{"formula": "WMoO6", "sg": "P21/m", "case": "+2% biaxial strain in the (001) plane", "xc": "HSE06@PBE", "calculated band gap E_g [eV]": 3.24}
{"formula": "kesterite-type MgCu2SnS4", "case": "[001] axis strained uniaxially by -0.75%", "xc": "DFT-PBEsol", "unit cell dimension a [Å]": 5.447, "c-axis length [Å]": 10.94, "density [g cm⁻³]": 4.078, "mean NN distance [Å]": 2.323, "min. Sn–1NN distance [Å]": 2.441, "distance from Sn to its farthest first-shell neighbor [Å]": 2.441}
{"formula": "Cd3Hg2S3Se2", "sg": "R3m, no. 160", "case": "(0001) plane strained biaxially by -1.5%, remaining dimensions unchanged", "xc": "Stillinger-Weber (force field)", "lowest zone-center optical phonon frequency (negative if imaginary) [cm-1]": 35.39}
{"formula": "TaVMoO8", "sg": "P1, no. 1", "case": "ordered, space group P1, 100% unlike pairs", "xc": "DFT-r2SCAN", "remark": "doubtful: the cells may differ in a second way, such as a distortion that only some of them made, so their differences needn't come from the stated change", "energy difference ΔE with respect to the Cm ordered configuration [meV per atom]": 1.832}